When Al on Si's site next to Si on N's site in beta-Si3N4 (P63/m) (in its lowest form at each charge) is calculated with DD-r2SCAN (remark: the pair may not be bound; not checked against measurements), the algebraically smallest eigenvalue of P_ij, the elastic dipole tensor, in the 0 charge state (positive if the crystal expands) is 13.5 eV, the second-largest principal component of the elastic dipole tensor for charge state 0 (positive if the defect expands the lattice) is 37.3 eV and the highest principal component of the elastic dipole tensor, P_max (charge state 0, positive for expansion of the host) is 42.2 eV. When the Ge–Mg complex (Ge_Al–Mg_Al) in α-Al2O3 (R-3c) (ground-state structure at each charge state q) is calculated with HSEsol (remark: not checked against measurements), the algebraically smallest eigenvalue of P_ij, the elastic dipole tensor, in the 0 charge state (positive if the crystal expands) is 7.3 eV, the second-largest principal component of the elastic dipole tensor for charge state 0 (positive if the defect expands the lattice) is 8.9 eV and the highest principal component of the elastic dipole tensor, P_max (charge state 0, positive for expansion of the host) is 8.9 eV.